First-principles data

the magnesium cadmium manganese sulfide MgCd2MnS4 (Pm) (+3.6% shear strain between [100] and [001]) was studied in DFT (PBE), where its calculated band gap equals 0.98 eV.